Simulation summary

Within r2SCAN on HSE06 geometries, Sr on Hf's site next to interstitial H in HfO2 in Pca21 (charge 0, spin 1/2, about C1 symmetry, nucleus: Sr with 7 O at 2.32 to 2.49 Å and 1 H at 2.41 Å, part of the defect, 2.32 Å from the atom with the most spin) (remark: this charge is never the stable one; the electron may be partly the host's own) is found to have a quadrupole coupling eQVzz/h of ⁸⁷Sr of -71.3 MHz and a net spin on the atom (in its Voronoi cell) of 0.022 electrons.